Ca2SnTe3 in I4/mmm | DD-RSH-CAM with spin-orbit coupling | calculated band gap Eg 0.85 eV
Li2Mg2Hg3Al2S9 in P1, (-111) surface | r2SCAN+rVV10 (remark: perhaps lowered by a distortion) | specific surface energy 0.66 J/m²
ScRe3N6 in P6322 | r²SCAN | bulk modulus K 221 GPa
potassium tellurite in P-3, (11-22) surface plane | r2SCAN+rVV10 (remark: perhaps lowered by a distortion) | specific surface energy 0.41 J/m²